Simulation summary

Task: estimate the PBEsol at r2SCAN's lattice result for a P-on-Si substitution next to a P-on-Si substitution in Si2N2O (Cmc21) (charge -2, C1 symmetry).
Answer: shortest P–N bond length at the defect 1.540 Å

Task: estimate the r2SCAN+rVV10 on rev-vdW-DF2 geometries result for an ordered monolayer of the amine C6H7N (R-NH2 → RNH2*, R = phenyl) on adsorbate-free MgO(100) (3.25 molecules per nm², 2 per cell) (remark: not checked against measurements).
Answer: average reaction energy per adsorbate (uncoated surface and gas as reference, negative = favourable) -1.05 eV